Crystal & Space group & Case & Method & Remark & Result \\
\hline
monoclinic YSc3In3N7 & Cm & neutral In vacancy (site 1 of 3), 42 atoms/cell & GGA-PBEsol & doubtful: the moment doesn't fit the electron count, so bands are partly filled on this k-mesh & total spin magnetic moment of the cell 0.684 μ_B; maximum site-projected spin moment 0.068 μ_B \\
tetragonal Fe2Co & I4/mmm & neutral Fe vacancy, 27 atoms/cell & GGA-PBEsol & doubtful & total spin magnetic moment of the cell 59.41 μ_B \\